wurtzite AlN doped with 16.7% In on the cation sites, (0001) film at -3% biaxial strain, one quasi-random Al40In8N48 cell | r2SCAN (remark: not checked against measurements) | lattice constant a 3.081 angstrom | lattice constant c 5.194 angstrom
Al<sub>3</sub>Ni (Pnma), axes c < a < b | r2SCAN | a 6.583 angstrom | lattice parameter b 7.308 angstrom | lattice parameter c 4.768 angstrom; vs expt.: a = 6.61 Å (ε, oP16, on the paper's own axes)
wurtzite GaN doped with 41.7% Gd on the cation sites, stress-free, one quasi-random Ga28Gd20N48 cell | HSE06 (remark: not checked against measurements) | lattice constant a 3.478 angstrom | lattice constant c 5.411 angstrom
titanium aluminium carbide 312 (P6<sub>3</sub>/mmc) | r2SCAN | a 3.069 angstrom | lattice parameter c 18.634 angstrom; vs expt.: a = 3.07, c = 18.57 Å (MAX phase)
layered hexagonal (held flat) Al0.67Sc0.33N with B on 8.33% of the cation sites, clamped to the wurtzite phase's (0001) plane at +1% biaxial strain, one quasi-random Al28Sc16B4N48 cell | r2SCAN (remark: not checked against measurements) | lattice constant a 3.280 angstrom | lattice constant c 4.571 angstrom
Hf-doped rocksalt Al<sub>0.67</sub>Sc<sub>0.33</sub>N with Hf on 12.5% of cation sites and charge-compensating cation vacancies on 4.17%, stress-free, one quasi-random Al24Sc16Hf6N48 cell | r²SCAN+rVV10 (remark: not checked against measurements) | lattice constant a 4.295 angstrom
perovskite-phase SrTiO<sub>3</sub> with Zr occupying 1 of the Ti sites in 4 formula units, (001) film at +1% biaxial strain, space group P1, pseudocubic axes a ≤ b | LDA (remark: not checked against measurements; for one orientation of the dopants) | a 3.947 angstrom | lattice parameter b 3.947 angstrom | lattice parameter c 3.894 angstrom | V<sub>cell</sub>/Z 60.67 Å^3 | mean metal–anion–metal bridging angle between octahedra 164.3 deg | maximum deviation of the cell angles from 90° 0.2 deg
layered hexagonal phase of GaN with a gadolinium cation fraction of 16.7%, constrained to stay flat, clamped to the wurtzite phase's (0001) plane at -1% biaxial strain, one quasi-random Ga40Gd8N48 cell | r²SCAN+rVV10 (remark: not checked against measurements) | lattice constant a 3.257 angstrom | lattice constant c 5.401 angstrom
random zinc-blende Ga0.75Al0.25P alloy | r2SCAN | lattice constant a 5.459 angstrom | mean Al-P bond distance 2.366 angstrom | mean Ga-P bond distance 2.363 angstrom
lanthanum-doped HfO<sub>2</sub> in the polar Pca2_1 phase, La on 12.5% of cation sites with compensating V_O on 3.12% of O sites, stress-free, one quasi-random Hf28La4O62 cell | r2SCAN (remark: not checked against measurements) | lattice constant a 5.289 angstrom | lattice constant b 5.107 angstrom | lattice constant c 5.160 angstrom
thulium-doped ZrO<sub>2</sub> in the polar Pca2_1 phase, Tm on 12.5% of cation sites with compensating V_O on 3.12% of O sites, stress-free, one quasi-random Zr28Tm4O62 cell | PBEsol (remark: not checked against measurements) | lattice constant a 5.246 angstrom | lattice constant b 5.092 angstrom | lattice constant c 5.118 angstrom
rutile TiO<sub>2</sub> supercell (8 formula units) containing 2 interstitial Li plus 2 Y substituting for Ti, lowest arrangement found, stress-free, space group Ima2, the ideal rutile cell's axes a ≤ b | PBEsol (remark: not checked against measurements) | a 4.847 angstrom | lattice parameter b 4.847 angstrom | lattice parameter c 3.103 angstrom | V<sub>cell</sub>/Z 36.28 Å^3 | maximum deviation of the cell angles from 90° 5.6 deg